DFT results

(010)-oriented Ca2Cu2Si surface (C2/c) by r2SCAN → workfunction 3.17 eV
spinel CoRh2S4 by r2SCAN → formation energy E_f of the most favorable swap defect between two different elements 0.91 eV
CeAg3Te3 (R-3) by r2SCAN+rVV10 (remark: the magnetic order is undecided) → magnetic moment per atom 0.00 μ_B/atom
MoP4 (molybdenum tetraphosphide) (C2/c) by PBEsol → E_form -0.42 eV/atom
(20-21)-oriented GaTi3N2 surface (P63/mmc) by r2SCAN → surface energy σ 1.82 J/m2
SrCu6Si2 (P4/mmm), (001) surface by r2SCAN → Ead of H using r²SCAN -0.28 eV, CH3 adsorption energy (r2SCAN) 0.34 eV, r²SCAN adsorption energy difference ΔE_H − ΔE_CH3 -0.63 eV
(10-17)-oriented Sc4SeS2 surface (R-3m) by RPBE → DFT (RPBE) adsorption energy for N* -2.73 eV
Sc8CN3 (R-3m) by r2SCAN+rVV10 → E_form -1.26 eV/atom